Simulation summary

[RPBE//rev-vdW-DF2] atomic-O-covered Al/Cu-terminated η2-CuAl(001) surface (axes b < c < a), surface cell area 1.23 nm² (remark: not checked against measurements; the surface itself rearranges; at best metastable in rev-vdW-DF2; lies above a mixture of thinner and denser layers in rev-vdW-DF2): mean formation energy per adsorbate (6.5 per nm², against O2(g)) = -3.50 eV
[rev-vdW-DF2] atomic Cl adlayer on the Al/Cu-terminated θ-CuAl2(101) surface, surface cell area 1.41 nm² (remark: not checked against measurements; the surface itself rearranges): mean formation energy per adsorbate (7.1 per nm², against Cl2(g)) = -2.23 eV, mean formation energy per adsorbate (8.5 per nm², against Cl2(g)) = -2.16 eV, mean formation energy per adsorbate (9.9 per nm², against Cl2(g)) = -2.09 eV
[optB88-vdW//rev-vdW-DF2] an adlayer of CH on Al-terminated Ni2Al3(10-11), 1.21 nm² cell (remark: not checked against measurements; lies above a mixture of thinner and denser layers in rev-vdW-DF2): mean formation energy per adsorbate (9.1 per nm², against CH4(g) and H2(g)) = 1.03 eV
[rev-vdW-DF2] Ir(100) surface with a 2,4-pentanedionate adlayer, 1.86 nm² cell, acac: acetylacetonate (remark: not checked against measurements; a forced packing, past saturation): mean formation energy per adsorbate (5.4 per nm², against CH4(g), H2O(g) and H2(g)) = 5.52 eV
[rev-vdW-DF2] adlayer of CH3O on aluminum-terminated ZrAl3(110) with the D0₂₃ structure, surface cell area 1.47 nm² (remark: not checked against measurements): mean formation energy per adsorbate (0.7 per nm², against CH4(g), H2O(g) and H2(g)) = -0.66 eV, mean formation energy per adsorbate (2.7 per nm², against CH4(g), H2O(g) and H2(g)) = -0.59 eV, mean formation energy per adsorbate (4.1 per nm², against CH4(g), H2O(g) and H2(g)) = -0.48 eV, mean formation energy per adsorbate (5.4 per nm², against CH4(g), H2O(g) and H2(g)) = -0.39 eV